Simulation summary

Within r²SCAN+rVV10, an isolated Ag adatom on W(110) under 3% biaxial tensile strain is found to have a shortest distance to an W atom at the most stable adsorption site of 2.72 Å, an adsorption height at the most stable site, measured from the clean surface's topmost atom of 2.12 Å, a q_Bader at the most stable adsorption site of -0.23 e and an absolute Hirshfeld spin moment of the adatom at its most stable site of 0.00 μ_B.
Within harmonic transition-state theory on optB88-vdW//rev-vdW-DF2, SiH3N(CH3)2* dissociation to SiH2N(CH3)2* + H* on the (10-12) face of Si-terminated NbSi2 carrying 3.9 N(CH3)2 per nm² (1.53 nm² cell) (remark: the same calculation in rev-vdW-DF2 missed its lab check on clean surfaces' barriers; the layer rearranges into a higher form than its reference, and a lower one may exist; getting through the layer probably has a higher barrier; no saddle, as the path falls straight to the products; may be too fast, as any rise to the separated fragments isn't counted) is found to have a log10 of the reactive sticking coefficient at 300 °C, neglecting site blocking by the layer of -3.3.
Within hybrid DFT (HSE06), a V_Ge center in the near-interface region of SiO2-on-Si0.5Ge0.5(001) with Si0.5Ge0.5 strained in plane to Si (4.9 Å into the Si0.5Ge0.5 from interface 2, at a site bonded to 2 Ge + 2 Si) (remark: one site in one model; shallow levels aren't counted; a nearby site is lower; a lower state of another sort isn't counted; the defect moves or rebonds away from this site) is found to have an energetically favoured charge state with E_F at the top of the Si0.5Ge0.5 valence band of 0.00 e and a stable charge state for the Fermi level at the Si0.5Ge0.5 conduction band minimum of -2 e.
An In atom (with a share of the trapped electrons; neighbours O at 2.09, 2.17, 2.17, 2.23 and 2.35 Å; nearest metal Ga at 2.73 Å; 4.86 Å from the defect) at interstitial H (charge -1; as a hydroxyl; nearest metals Ga at 2.4 Å, Ga at 2.5 Å, Ga at 2.5 Å, In at 2.9 Å and Ga at 3.2 Å) in amorphous In-Ga-O with In:Ga = 1:2 was studied in LAK on r²SCAN geometries (remark: such values missed their lab check, which had only other elements; a learned potential made the glass; metals trap two of the electrons, and in HSE06 such forms are almost never as stable as charge +1), where its C_Q(¹¹⁵In) equals -116 MHz and its EFG asymmetry parameter η equals 0.28.
A Zn-for-Hf substitution (Zn_Hf) in HfB2 (P6/mmm, #191) was studied in PBEsol on r²SCAN geometries (remark: not checked against measurements; may not be converged with the cell's size), where its solution energy of Zn relative to bulk Zn and bulk Hf equals 4.73 eV.
Within rev-vdW-DF2//r²SCAN+rVV10, the reaction SiH3* → SiH2* + H* (further dissociation; following SiH3(NiPr2) → SiH3* + NiPr2*; the grafted Si is bonded to one Ge of the surface) on bare Ge(100), with buckled dimers (p(2×2)) (1.28 nm² cell) (remark: not checked against measurements; a lower path may exist; a spin crossing wasn't calculated; a structure isn't fully relaxed; its electronic state is in doubt) is found to have an activation energy E_a of 1.42 eV.
Within r²SCAN on HSE06 geometries, a Sc-for-Si substitution next to a C-on-Si antisite (Sc_Si–C_Si) in 4H-SiC (P63mc, #186) (4H polytype, charge 0, spin 1/2, on the hexagonal site of Si and the quasi-cubic site of Si, about Cs symmetry, nucleus: C with 3 C at 1.41 to 1.55 Å, part of the defect, 2.74 Å from the atom with the most spin) is found to have a site spin magnetisation (Voronoi-cell integration) of -0.017 electrons.
A P-for-O substitution (P_O) in beta-Ga2O3 (C2/m, #12) (on the 4i site with 3 Ga neighbours at a mean 1.87 Å) was studied in hybrid DFT (HSE06) (remark: an unsure finite-size correction; the host's gap may be too narrow; not checked against measurements), where its (5+/7+) level relative to the valence band maximum equals 0.92 eV and its (5+/7+) level's depth below the conduction band minimum equals 3.29 eV.